Computed values

When TlMnZrF7 (space group Cmcm, no. 63) is calculated with r²SCAN, the magnetic moment is 0.50 Bohr magnetons per atom.
When VSi (space group F-43m, no. 216) is calculated with r²SCAN, the magnetic moment is 0.50 Bohr magnetons per atom.